Calculated properties

Crystal  Case  Method  Remark  Result
decomposition of adsorbed CH$_2$C to adsorbed CHC and adsorbed H on the nitrogen-terminated (10-11) face of ε-TaN  -  harmonic transition-state theory on RPBE//rev-vdW-DF2  -  log10 of the forward rate constant in s⁻¹ at 200 °C 4.4; log10 of the forward rate constant in s⁻¹ at 300 °C 5.9; log10 of the forward rate constant in s⁻¹ at 400 °C 6.9; log10 k$_b$ (s⁻¹ per site, unit coverages) at 300 °C 3.8
the gas-phase ion-pair formation e⁻ + MoF2(OH) → MoF(OH)⁺ + F⁻ + e⁻  -  CCSD(T)//ωB97X-D3(BJ)  not checked against measurements  reaction threshold energy from thermochemistry at 0 K 9.97 eV
bare Cu(111) slab  tetrakis(tert-butoxo)hafnium adsorbed on a full inhibitor layer of ethanol (bound by EtOH → C2H5O* + ½ H2; 4.7 per nm²), 1.48 nm² cell  rev-vdW-DF2//r2SCAN+rVV10  not checked against measurements; the inhibitors move aside, over an unknown barrier  non-dissociative adsorption energy (negative if bound) -0.73 eV
the Σ73 (11 -3 4)[11-2] symmetric tilt grain boundary in bcc Ta  -  RPBE  the same calculation in r2SCAN missed its lab check; a lower structure may exist; may depend on the cell's size  GB energy 1.256 J m-2